Hf1 N1 in Fm-3m, cubic, interstitial He (He(i)) diffusion, highest saddle point along the three-dimensional migration path, He adjacent to 2 Hf and 2 N by r²SCAN -> closest He-Hf contact 1.83 angstrom, closest He-N contact 1.85 angstrom, distance between the He atom and the closest N site of the perfect lattice 1.59 angstrom, jump length of He 2.26 angstrom